Simulation summary

Co2Pd3 (No. 166) by r²SCAN → resistivity times mean free path along worst axis 13.3 ×10⁻¹⁶ Ω m², spin polarisation of current 22 %
Fe4Pt5Ga (No. 123) by r²SCAN → resistivity times mean free path along worst axis 34.7 ×10⁻¹⁶ Ω m²
Y2Ta3Si4 (No. 14) by r²SCAN → resistivity times mean free path along worst axis 31.6 ×10⁻¹⁶ Ω m²
Sr2BiTe (Cmcm) by r2SCAN+rVV10 → resistivity times mean free path along worst axis 197 ×10⁻¹⁶ Ω m²
Cu7Ag (No. 65) by r²SCAN → resistivity times mean free path along worst axis 7.38 ×10⁻¹⁶ Ω m²
Mg6PtIn2 (No. 189) by r²SCAN → resistivity times mean free path along worst axis 15.0 ×10⁻¹⁶ Ω m²
Sr2Y3Te6 (C2/m) by r2SCAN+rVV10 → resistivity times mean free path along worst axis 51.3 ×10⁻¹⁶ Ω m²
Fe6ZnGe (No. 187) by r²SCAN → resistivity times mean free path along worst axis 16.0 ×10⁻¹⁶ Ω m², spin polarisation of current 71 %
La3Ga2Ge3 (No. 108) by r²SCAN → resistivity times mean free path along worst axis 42.0 ×10⁻¹⁶ Ω m²
FeRu6Al5 (No. 65) by r²SCAN → resistivity times mean free path along worst axis 15.5 ×10⁻¹⁶ Ω m²
Sc4Pt7Si2 (No. 55) by r²SCAN → resistivity times mean free path along worst axis 89.9 ×10⁻¹⁶ Ω m²
LaPt4GaAl2 (No. 166) by r²SCAN → resistivity times mean free path along worst axis 54.9 ×10⁻¹⁶ Ω m²
TaNi6Zn (No. 187) by r²SCAN → resistivity times mean free path along worst axis 35.0 ×10⁻¹⁶ Ω m²
Sr3Mg4Si4 (No. 71) by r²SCAN → resistivity times mean free path along worst axis 538 ×10⁻¹⁶ Ω m²
BaSrCa4 (No. 10) by r²SCAN → resistivity times mean free path along worst axis 83.2 ×10⁻¹⁶ Ω m²
Ca2Rh3IrGa4 (P-4m2) by r²SCAN → resistivity times mean free path along worst axis 37.0 ×10⁻¹⁶ Ω m²